Q: What does HSE give for Tl2Cd3F8 in C2/m?
A: The theoretical band gap is 4.3 eV.

Q: What does r²SCAN give for CaPt₅P in P4/mmm, tetragonal?
A: The resistivity times mean free path along worst axis is 19.8 ×10⁻¹⁶ Ω m².

Q: What does r2SCAN+rVV10 give for C₁₄H₁₂O₆S₃ in C2/c, monoclinic?
A: The theoretical least direct gap is 1.88 eV.

Q: What does r2SCAN+rVV10 give for the 121Sb Mössbauer spectrum of AgSbSBr2 in Cmcm?
A: The isomer shift against InSb (Sb) is -7.07 mm/s, the quadrupole coupling (Sb) is 6.42 mm/s, the field gradient Vzz (Sb) is 14.6 ×10²¹ V/m² and the field gradient's asymmetry (Sb) is 0.99.

Q: What does r²SCAN give for Sc6IrTe2 in P-62m?
A: The log moment slope with log volume is 3.17 and the hydrostatic bulk modulus is 78.4 GPa.

Q: What does r²SCAN give for La6RhZn5 in Immm?
A: The formation energy is -0.4 eV/atom.

Q: What does r²SCAN give for TaRhPt₂ in Amm2, orthorhombic?
A: The resistivity times mean free path along worst axis is 45.3 ×10⁻¹⁶ Ω m².

Q: What does r2SCAN+U+rVV10 give for RbTlFeCl₄ in P-1, triclinic?
A: The electron mass (at 12° from [110]) is 33 m_e.

Q: What does r2SCAN+rVV10 give for LiAgPo in F-43m, cubic?
A: The energy above hull is 69 meV/atom, the cohesive energy is 2.84 eV/atom, the density is 6.99 g/cm³ and the formation energy with spin-orbit coupling is -0.354 eV/atom.

Q: What does r²SCAN give for YSc2AgN in P4/mmm?
A: The unscreened plasma energy of free electrons is 2.33 eV, the least unscreened plasma energy over polarisations is 1.96 eV, the lowest plasmon is 12.46 eV, the sunlight absorbed by an opaque piece is 55 %, the daylight through a 10 nm film is 34 % and the width of hyperbolic range is 0.00 eV.

Q: What does r²SCAN give for C14 Laves phase DyMg₂?
A: The bulk modulus is 45 GPa.

Q: What does r2SCAN+U give for Ba₆Mn₅O₁₆ in Cmce, orthorhombic?
A: The hole mass (along a) is 2.0 m_e and the hole mass (along b) is 28 m_e.